{"compound": "ZrNb2ReS8", "space_group": "P3m1, trigonal", "method": "LDA", "DOS within ~0.4 eV of EF [states/eV per atom]": 0.590}
{"compound": "MnNi4Ge6", "space_group": "I-42m, tetragonal", "method": "GAM", "remark": "doubtful: it relaxed to a cell whose proportions differ from the given one's by over 8%", "DOS within ~0.4 eV of EF [states/eV per atom]": 0.485, "spin polarization around the Fermi energy [%]": -11.35, "largest local magnetic moment (spin contribution) [μ_B]": 4.180}
{"compound": "ZrCoSi", "space_group": "Pnma, orthorhombic", "system": "(100) in-plane biaxial strain of +3%", "method": "r2SCAN", "DOS within ~0.4 eV of EF [states/eV per atom]": 0.703, "strain energy [meV/atom]": 28.64, "mean in-plane stress (negative in compression) [GPa]": 9.924}
{"compound": "Ir8Li3ZnGe4", "space_group": "I4/mmm, tetragonal", "method": "LDA", "DOS within ~0.4 eV of EF [states/eV per atom]": 0.245}